Co8Al intermetallic (No. 139) by PET-OMat-S (machine-learned potential) → shear modulus (Hill average) 84.29 GPa, Young's modulus (Hill average) 216.1 GPa, elastic constant C11 299.4 GPa, elastic constant C12 70.31 GPa, elastic constant C13 128.8 GPa, elastic constant C33 231.1 GPa
MgZn2S3 (magnesium zinc sulfide) (No. 36) by MACE-MPA-0 (machine-learned potential) → shear modulus (Hill average) 26.80 GPa, Young's modulus (Hill average) 70.67 GPa, Poisson's ratio (Hill average) 0.318, longitudinal speed of sound in a polycrystal 5.537 km/s, transverse speed of sound in a polycrystal 2.858 km/s, elastic Debye temperature 344.3 K
Rb4IrO4 (C2/m) by MACE-MPA-0+D3(BJ) (machine-learned potential) → shear modulus (Hill average) 15.71 GPa, Young's modulus (Hill average) 40.47 GPa, Poisson's ratio (Hill average) 0.288, longitudinal speed of sound in a polycrystal 3.201 km/s, transverse speed of sound in a polycrystal 1.747 km/s, elastic Debye temperature 208.8 K
HgZnCd2S4 (mercury zinc cadmium sulfide) (No. 38) by PET-MAD-S 1.6+D3(BJ) (machine-learned potential) → shear modulus (Hill average) 16.82 GPa, Young's modulus (Hill average) 46.35 GPa, highest zone-centre vibration of the computed cell 317.1 cm⁻¹, energy of mixing from HgZn3S4 and HgCd3S4 in the Amm2 structure 11.21 meV/atom, Poisson's ratio (Hill average) 0.378, longitudinal speed of sound in a polycrystal 3.972 km/s
RbKCd2As2 (rubidium potassium cadmium arsenide) (No. 164) by MACE-MPA-0 (machine-learned potential) → shear modulus (Hill average) 14.65 GPa, Young's modulus (Hill average) 37.13 GPa, elastic constant C11 71.96 GPa, elastic constant C12 33.53 GPa, elastic constant C13 11.31 GPa, elastic constant C33 25.48 GPa
Sr2CaBN3 (No. 123) by PET-OMat-S (machine-learned potential) → shear modulus (Hill average) 28.44 GPa, Young's modulus (Hill average) 74.96 GPa, elastic constant C11 139.1 GPa, elastic constant C12 29.06 GPa, elastic constant C13 42.60 GPa, elastic constant C33 112.2 GPa
Sc2Zn3In3 intermetallic (No. 47) by MACE-MPA-0 (machine-learned potential) → shear modulus (Hill average) 36.66 GPa, Young's modulus (Hill average) 92.62 GPa, Poisson's ratio (Hill average) 0.263
Bi5SbS9 (No. 8) by MACE-MPA-0+D3(BJ) (machine-learned potential) → shear modulus (Hill average) 16.83 GPa, Young's modulus (Hill average) 42.52 GPa, highest zone-centre vibration of the computed cell 275.3 cm⁻¹, Poisson's ratio (Hill average) 0.263
ZnCd5Se3Te2S (Pm) by Stillinger-Weber (force field) → shear modulus (Hill average) 28.01 GPa, Young's modulus (Hill average) 71.45 GPa, highest zone-centre vibration of the computed cell 358.4 cm⁻¹, energy of mixing from ZnCd5Se3Te3 and ZnCd5Se3S3 in the Pm structure 1.412 meV/atom, Poisson's ratio (Hill average) 0.276, longitudinal speed of sound in a polycrystal 4.004 km/s
Mo4Se5Te3 (Cm) by rVV10 → shear modulus (Hill average) 28.73 GPa, Young's modulus (Hill average) 71.10 GPa, Poisson's ratio (Hill average) 0.237
CsScGeBr6 (No. 149) by PET-OMat-S (machine-learned potential) → shear modulus (Hill average) 4.44 GPa, Young's modulus (Hill average) 11.84 GPa, elastic constant C11 23.39 GPa, elastic constant C12 12.90 GPa, elastic constant C13 7.73 GPa, elastic constant C33 11.87 GPa
FrLiHgS2 (francium lithium mercury sulfide) (No. 119) by GGA-PBEsol → shear modulus (Hill average) 16.94 GPa, Young's modulus (Hill average) 42.46 GPa, elastic constant C11 62.89 GPa, elastic constant C12 11.63 GPa
W4Ni9 intermetallic (No. 166) by MEAM (force field) (remark: doubtful: it relaxed to a cell whose proportions differ from the given one's by over 8%) → shear modulus (Hill average) 446.2 GPa, Young's modulus (Hill average) 784.0 GPa, elastic constant C11 1405 GPa, elastic constant C12 -443.2 GPa, elastic constant C13 -106.2 GPa, elastic constant C33 518.0 GPa
Cu5Al2 intermetallic (No. 166) by MACE-MPA-0 (machine-learned potential) → shear modulus (Hill average) 45.02 GPa, Young's modulus (Hill average) 119.5 GPa, elastic constant C11 177.6 GPa, elastic constant C12 81.18 GPa, elastic constant C13 72.74 GPa, elastic constant C33 232.8 GPa
Ir4CoAl5 intermetallic (No. 123) by PET-OMat-S (machine-learned potential) → shear modulus (Hill average) 114.9 GPa, Young's modulus (Hill average) 293.0 GPa, elastic constant C11 353.8 GPa, elastic constant C12 143.3 GPa, elastic constant C13 154.1 GPa, elastic constant C33 340.5 GPa
Ti6Sn2O (titanium tin oxide) (No. 164) by SevenNet-l3i5 (machine-learned potential) → shear modulus (Hill average) 38.35 GPa, Young's modulus (Hill average) 103.9 GPa, elastic constant C11 161.8 GPa, elastic constant C12 96.95 GPa, elastic constant C13 88.95 GPa, elastic constant C33 205.4 GPa